Simulation summary

Task: estimate the r2SCAN+rVV10 result for the etch step (*O)SiF3 + HCl(g) → *OH + SiClF3(g) (HCl breaking the last Si-O back bond; once the site has reacted with 2 HF) on α-cristobalite SiO2(101) with 4.9 F per nm² (1.63 nm² cell).
Answer: r(O–H) (newly formed bond, product) 0.97 angstrom